DFT results

Within rSCAN, a neutral Mo vacancy defect in a sheet of ordered W0.5Mo0.5S2 (periodic cell with 24 atoms) is found to have an EA of 5.73 eV. Within DFT (LDA), the BaGeAs2(110) surface in I-42d (slab thickness = 7.9 Å) (remark: doubtful: the result may owe much to the strain of another method's geometry) is found to have an EA of 3.03 eV. Within SevenNet-0 (machine-learned potential), a neutral Pt vacancy defect in Sc2Rh4Pt2B in I4/mmm (36-atom supercell, referenced to the pure elements) is found to have an E_form of 1.70 eV. the ordered In0.8Al0.2As0.6Sb0.4(010) surface in Cm (slab thickness = 8.7 Å) was studied in r2SCAN+D4, where its EA equals 3.81 eV. Within DFT (r2SCAN), the β-SrHN(010) surface (slab thickness = 3.9 Å) is found to have an IP of 3.13 eV. the Fe3PdNi6(100) surface in P21/m (slab thickness = 12.6 Å) was studied in PET-OMat-S (machine-learned potential), where its specific surface energy equals 2.16 J m-2. Within LAK, MgHg2S3 in Cmc21 (remark: doubtful: it includes the strain energy of another functional's geometry) is found to have a formation energy of -0.60 eV per atom. the SnPtS2Te2(110) surface in Imm2 (slab thickness = 10.8 Å) was studied in DFT (PBEsol), where its theoretical electronic band gap equals 0.22 eV.